First-principles data

An In atom (neighbours O at 2.07, 2.10, 2.10, 2.29, 2.32 and 2.55 Å; nearest metal Ga at 3.18 Å; 4.02 Å from the defect) at an O vacancy (charge +1; the missing O was bonded to 3 Ga; nearest metals Ga at 1.8 Å, Ga at 2.0 Å, Ga at 2.5 Å, In at 3.4 Å and Ga at 3.9 Å) in amorphous indium-gallium oxide (1:1 In:Ga) was studied in r²SCAN (remark: not checked against measurements; a learned potential made the glass; it may ionize in a larger cell; this method's Ga and In couplings were 30 to 70% too small in two measured radicals; the isotropic part lacks core polarization; this form is never the stable one in HSE06), where its isotropic part of the ¹¹⁵In hyperfine tensor equals 172 MHz, its ¹¹⁵In A-tensor principal value (smallest by absolute value) equals 167 MHz, its second-strongest principal hyperfine coupling to the indium-115 nucleus equals 168 MHz and its principal value of A(¹¹⁵In) with the largest magnitude equals 181 MHz.
the Ti_Ru defect 3.0 Å below the Ru(10-10) surface was studied in r²SCAN+rVV10 on rescaled rev-vdW-DF2 geometries (remark: the same calculation in rev-vdW-DF2 missed its lab check on pure metals), where its Ti-for-Ru substitution energy vs. solid titanium and ruthenium equals -1.43 eV and its E_segr from a like site at 4.6 Å depth to this site (negative if exothermic) equals -0.27 eV.
An H atom (of a hydroxyl; nearest O at 0.983 and 1.83 Å; its O has In at 2.08 Å (which has 5 O), In at 2.21 Å (6 O)) at interstitial H (charge -1; as a hydroxyl; nearest metals In at 2.5 Å, In at 2.8 Å, In at 2.8 Å, Ga at 2.8 Å and Zn at 2.9 Å) in amorphous In-Ga-Zn-O (In:Ga:Zn = 10:1:1) was studied in r²SCAN (remark: such values missed their lab check, which had only other elements; a learned potential made the glass; it may ionize in a larger cell; metals trap two of the electrons, and in HSE06 such forms are almost never as stable as charge +1; includes a lasting rearrangement of the glass), where its ²H NMR quadrupolar coupling parameter C_Q equals 0.238 MHz and its quadrupole asymmetry parameter η equals 0.07.
A Ga atom (bonded to 4 O; to 5 O without the defect; 2.45 Å from the defect) at interstitial H (charge +1; as a hydroxyl; nearest metals Ga at 2.4 Å, Zn at 2.6 Å, Ga at 2.6 Å, Ga at 3.1 Å and Zn at 3.1 Å) in amorphous InGaZnO4 was studied in r²SCAN (remark: not checked against measurements; a learned potential made the glass; without the cell's charged background, about 0.2 eV higher per unit of positive charge; with the core hole its sign may differ), where its initial-state contribution to the Ga 1s binding energy shift from the average over Ga atoms in the defect-free film equals 0.37 eV and its Ga 1s binding energy shift in the initial-state approximation, relative to the same atom without the defect equals 0.25 eV.
Within transition-state theory on optB88-vdW//r²SCAN+rVV10, the reaction O-H* + CoCp(CO)2 → O-Co(CO)2* + CpH (CoCp(CO)2 = dicarbonyl(cyclopentadienyl)cobalt) on methylated a-SiO2 representing SiOCH, with surface densities of 2.8 nm⁻² for Si-CH3 and 1.4 nm⁻² for OH (1.45 nm² cell, gas at 10 Pa) (remark: r2SCAN+rVV10 missed its lab check on sticking probabilities; a structure isn't fully relaxed; one patch of a glass that a learned potential made; the slab may have a lower form) is found to have a log10 of the net rate per site in s⁻¹ at 150 °C, ignoring competing reactions of -10.8, a log10 of the net rate per site in s⁻¹ at 250 °C, ignoring competing reactions of -8.4, a log10 of the net rate per site in s⁻¹ at 350 °C, ignoring competing reactions of -7.1 and a log10 of the net rate per site in s⁻¹ at 450 °C, ignoring competing reactions of -6.2.
Within CCSD(T)//PBE0-D3(BJ), the gas-phase reaction Al(NMe2)3 + NH3 → Al(NH2)(NMe2)2 + HNMe2 (remark: not checked against measurements; the saddle lies below the separated products; the reactants first form a complex; the barrier from the reactants' complex may be much higher) is found to have an enthalpy of activation at 298 K (one step, relative to separated reactants) of -22.4 kJ/mol.
Within RPBE//rev-vdW-DF2, N atom adsorbed on Mo(110) at a Si precoverage of 16.9 nm⁻² (1.12 nm² cell) (remark: the same calculation in rev-vdW-DF2 missed its lab check on clean surfaces) is found to have an E_f (vs. NH3(g), H2(g)) of 0.41 eV and an E_ads − E_ads(clean surface), positive if weaker of 0.99 eV.
Within HSE06 on r²SCAN geometries, an O atom (bonded to 2 In and 1 Ga; 2.80 Å from the defect) at interstitial H (charge -1; as H on metal; nearest metals In at 1.8 Å, In at 2.0 Å, Ga at 2.8 Å, In at 3.0 Å and Ga at 3.7 Å) in amorphous indium-gallium oxide (3:1 In:Ga) (remark: such values missed their lab check; a learned potential made the glass; usually not the lowest form at this charge) is found to have a ¹⁷O QCC (C_Q) of 4.87 MHz.
Within HSE06-D3(BJ)//r²SCAN+rVV10, the reaction 2 As (top layer) → As2(g) + a dimer vacancy (desorption of a group V dimer) at the two atoms of one dimer (bare As and bare As) on clean In0.5Ga0.5As(001)-β2(2×4) (the dimer is a top one, 2.75 nm² cell) (remark: not checked against measurements; for the first to leave a perfect terrace; one random arrangement of the alloy) is found to have a reaction energy including product desorption of 3.68 eV.
Hf(CH3NCH2)(N(CH3)2) adsorbed on Hf/N-terminated HfN(100) was studied in rev-vdW-DF2 (remark: this method missed its lab check; the program warned about an electronic state), where its energy of formation from Hf(s), CH4(g), NH3(g) and H2(g) equals 1.73 eV.
Within PBEsol, interstitial H in BN (F-43m) (charge -1) is found to have a nearest-neighbor H–B distance of 1.24 Å, a k_stretch(H–B) for the nearest B of 7.6 eV/Å², a 2nd to 4th shortest H–B interatomic distance of 1.56 Å, a radial force constant k_r between H and each of the 2nd to 4th closest neighbouring B atoms of -0.7 eV/Å², a shortest H–N distance around H (×3) of 1.86 Å and a force constant k of the H–N stretch (3 nearest N atoms) of 7.4 eV/Å².
Within RPBE ΔSCF on r²SCAN+rVV10 geometries, a Si atom (bonded to H and N, and to 2 Ni of the surface) of intact adsorbed SiH3(NMe2) on bare NiAl(110) (coverage 1.08 per nm²) (remark: its lab check passed, but had no case like this) is found to have a Si 2p3/2 binding energy (referenced to the Fermi level, calibrated to one measured line) of 100.69 eV.
Within ωB97X-D3(BJ), gaseous Mo(NtBu)H⁺ (triplet, cation of: (tert-butylimido)hydridomolybdenum) is found to have a zero point energy (ZPE) of 3.628 eV.
Within r²SCAN+rVV10, pseudomorphic ruthenium on TiN(111) with a complete oxygen monolayer in the next nitrogen sites (3 monolayers) (remark: an idealized termination) is found to have a Φ of 4.61 eV, a d_min between first-ML atoms and substrate O of 2.07 Å, a Bader partial charge per atom in the first layer of 0.20 e, an abs(μ_spin) per atom (Hirshfeld, top layer) of 0.00 μB and a top-layer ε_d relative to E_F of -1.38 eV.
the surface reaction CH3NCH2_ads → CH3NCH_ads + H_ads on RhAl(110), Al/Rh termination was studied in rev-vdW-DF2 (remark: not checked against measurements), where its reaction energy E_rxn, non-interacting separate adsorbates equals -0.35 eV.
A surface Cu atom (bonded to 9 Cu, and to 2 C of the adsorbate; 0.1 Å above the adsorbate-free surface's top heavy atom) beside the adsorbed product of the step RuCp2 → Ru(C5H5)* + C5H5* on clean (111) surface of copper (coverage 1.14 per nm²) was studied in RPBE ΔSCF on r²SCAN+rVV10 geometries (remark: its lab check passed, but had no case like this; the product may have lower forms), where its Cu 2p3/2 binding energy (referenced to the Fermi level, calibrated to one measured line) equals 932.72 eV and its Cu 2p3/2 CLS relative to the substrate component equals -0.09 eV.
P_N in Si2CN4 (No. 41) (on the 8b site with 1 C neighbours at a mean 1.21 Å, with the pure elements as reservoirs) was studied in rev-vdW-DF2 with HSE06 band edges (remark: not converged with the cell's size; not checked against measurements), where its defect formation energy E^f for a mid-gap Fermi level equals 2.51 eV and its favoured charge state with the Fermi energy at the middle of the band gap equals 0.00 e.
SiCl2I adsorbed on the Si-terminated (112) surface of tetragonal MoSi2 was studied in r²SCAN+rVV10//rev-vdW-DF2 (remark: the same calculation in rev-vdW-DF2 missed its lab check; some starts fell apart, so it may be short-lived), where its reaction energy of formation from gaseous HCl, SiH4, HI and H2 equals -3.68 eV.
CH3C(C)CH/W(110) was studied in rev-vdW-DF2 (remark: this method missed its lab check), where its E_f (vs. CH4(g), H2(g)) equals 2.25 eV.
the reaction Al(CH3CH(CH2)CH3)(iPr-amd)* → Al(CH3CH(CH2)CH3)* + iPr-amd* on Al/Co-terminated CoAl(110) (iPr-amd: N,N'-diisopropylacetamidinate) was studied in harmonic transition-state theory on rev-vdW-DF2 (remark: this method missed its lab check on barriers), where its base-10 logarithm of the forward reaction rate constant in s⁻¹ at 200 °C equals 6.9, its base-10 logarithm of the forward reaction rate constant in s⁻¹ at 300 °C equals 7.9, its base-10 logarithm of the forward reaction rate constant in s⁻¹ at 400 °C equals 8.6 and its log10 of the site-normalized backward rate constant in s⁻¹ at unit coverages, 300 °C equals 8.4.
Within harmonic transition-state theory on r²SCAN+rVV10//rev-vdW-DF2, the dissociation of adsorbed BHF2 into adsorbed BHF and F on Ir(211) (remark: the same calculation in rev-vdW-DF2 missed its lab check on barriers; only an estimate, as no saddle converged) is found to have a base-10 logarithm of the forward reaction rate constant in s⁻¹ at 200 °C of 8.8, a base-10 logarithm of the forward reaction rate constant in s⁻¹ at 300 °C of 9.2, a base-10 logarithm of the forward reaction rate constant in s⁻¹ at 400 °C of 9.5, a log10 of the site-normalized backward rate constant in s⁻¹ at unit coverages, 300 °C of 9.2 and a log₁₀ of the surface reaction probability per collision from the gas phase at 300 °C of -2.8.
Within ωB97M-V/SMD//B3LYP-D4, the first transition state in the aqueous cleavage of the Al-F bond of AlF2(H2O)3-F by F⁻ (3 further explicit waters, etchant at 1 mol/L, a path on which the metal first binds the new group; at this point: Al-F forms) is found to have an Al-F Wiberg bond order (bond to the leaving group) of 0.51, an IAO atomic charge at the Al centre of 1.55 e, an IAO partial charge of the leaving fluorine atom of -0.69 e and an Al-F Wiberg bond order (forming bond) of 0.11.
Within r²SCAN+rVV10, Y-doped polar orthorhombic ZrO2 (Pca2₁) with Y on 6.25% of cation sites and charge-compensating vacancies on 1.56% of O sites ((111) film at 0% biaxial strain, one quasi-random Zr30Y2O63 cell) is found to have a mean q_B(Y) of 2.24 e, a mean q_B(Zr) of 2.69 e and a mean q_B(O) of -1.35 e.
dissociative electron attachment to gas-phase GaH2(OH2) yielding H⁻ and GaH(OH2) was studied in ωB97M-V//ωB97X-D3(BJ) (remark: not checked against measurements), where its 0 K thermochemical limit for the reaction equals 0.97 eV.